We ran r²SCAN with a full core hole on an O atom (neighbours Ga at 2.02 Å (which has 5 O), In at 2.12 Å (5 O), In at 2.18 Å (6 O), Zn at 2.20 Å (5 O)) in melt-quenched amorphous InGaZnO4 (quench rate 3 K/ps) (non-defective cell, melt-quench realization 3, spectrum broadened by 1 eV, photon energies calibrated using the experimental ZnO peak) (remark: not checked against measurements; a learned potential made the glass) and found that its peak cross-section of the O K-edge absorption (1st of 3 peaks) is 0.99 Mb, its peak cross-section of the O K-edge absorption (2nd of 3 peaks) is 0.83 Mb and its peak cross-section of the O K-edge absorption (3rd of 3 peaks) is 0.88 Mb.